[HSE06] an O vacancy near the interface of HfO2/SiO2 on Si(001), 0.2 Å into the Si from interface 4, the lower (001) face of Si against SiO2, at a site bonded to 2 Si (remark: one site in one model; shallow levels aren't counted): equilibrium charge state for any Fermi level position in the Si gap = 0.00 e
[r²SCAN+rVV10] amorphous-phase Zr2Al2O7, reaction Al-O + H2O → Al-OH + H-O of one molecule with one Al-O bond, attack at Al with 5 O nearest neighbors, breaking a typical 1.81 Å bond to O, which has 1 Al and 2 Zr neighbors and bond angles of 112° and 133° with that bond (remark: barely checked against measurements; a learned potential made the glass; other bonds change too; probably about 0.2 eV too low, to judge by coupled cluster on molecules; the search is unsure in glasses with a metal; includes the molecule's move from another atom, where it may react more easily; the attacked bond doesn't fully break; a higher saddle may lie on the way): activation energy Ea from the lowest-energy pre-reaction state at the bond = 0.42 eV